Calculated properties

When Li3MgRh4Zn4 (Cm) is calculated with r²SCAN, the average DOS within approximately ±0.4 eV of the Fermi level is 0.409 states/eV per atom and the ΔH_mix relative to MgRhZn (Amm2) and LiRhZn (Amm2) is 15.37 meV/atom.

When tantalum substituting for hafnium (TaHf) (next to 3 S and 3 Se) in ordered HfS₀.₅Se₁.₅ (P3m1, trigonal) (1 in 8) is calculated with B3LYP, the theoretical ε(lowest unoccupied) − ε(highest occupied) is 0.000 eV.